DFT results

formula  space group  case  theory  result
beta-hafnium molybdate  C2/c, No. 15  +1% biaxial strain in the (001) plane  PET-OMAD-S (machine-learned potential)  strain energy Es 1.494 meV per atom; mean in-plane stress (negative in compression) 1.831 GPa
NbTa2VC4  Pmmm, No. 47  -  HISS  calculated electronic band gap 0.0 eV
SnHf2S3Se3  P3m1, No. 156  +1.5% biaxial strain in the (0001) plane  BEEF-vdW  strain energy Es 4.551 meV per atom; mean in-plane stress (negative in compression) 1.843 GPa
Ru3Nb2La  P4/mmm, No. 123  -  SevenNet-0 (machine-learned potential)  atomic volume 18 A^3/atom